Calculated properties

Compound & Space group & System & Method & Result \\
\hline
ordered AgCl$_{0.75}$Br$_{0.25}$ & I-42m, No. 121 & - & r²SCAN-L & m$_e$* 0.30 mₑ \\
Hf$_3$Te$_2$ & I4/mmm, No. 139 & - & HSE06+D3(BJ) & near-Fermi-level density of states (DOS, window half-width ≈ 0.2 eV) 0.320 states/eV per atom \\
SrMgCu$_2$Ge$_2$ & P-3m1, No. 164 & on the lattice of SrMgZn2Ge2 & HSE06 & theoretical band gap 0.00 eV \\
GaAlAsN & P3m1, No. 156 & - & PET-OMAD-S (machine-learned potential) & volume 16.3 Å³/atom \\
Heusler ZrRu$_2$Sn & - & -1% biaxial strain in the (001) plane & PBEsol & near-Fermi-level density of states (DOS, window half-width ≈ 0.2 eV) 0.104 states/eV per atom; energy relative to the unstrained structure 4.036 meV/atom; average in-plane stress (tensile positive) -3.983 GPa \\
ordered Mg$_{0.2}$Zn$_{0.8}$O & C2/m, No. 12 & - & PBEsol & volume 9.6 Å³/atom \\
Mg$_2$SbH & P4/nmm, No. 129 & - & PET-MAD-S 1.6 (machine-learned potential) & volume 17.9 Å³/atom \\
Bi$_2$Si$_2$O$_7$ & C2/m, No. 12 & - & PBEsol+D3(BJ) & E$_f$ -2.22 eV per atom \\
Cd2GeO4 & C2/m & on the lattice of Cd2SnO4 & HSE06 & lowest zone-centre optic mode frequency (negative when imaginary) -119.8 cm-1 \\
Mg$_4$Zn$_2$S$_3$Se$_3$ & P3m1, No. 156 & - & MACE-MPA-0 (machine-learned potential) & E$_f$ -1.13 eV per atom \\
Ti$_5$In & P2/m, No. 10 & - & OFR2 & near-Fermi-level density of states (DOS, window half-width ≈ 0.4 eV) 1.277 states/eV per atom \\
YPtP & P-6m2, No. 187 & - & HSE06 & near-Fermi-level density of states (DOS, window half-width ≈ 0.2 eV) 0.316 states/eV per atom; mean magnitude of the group velocity on the Fermi surface 6.184 10⁵ m/s \\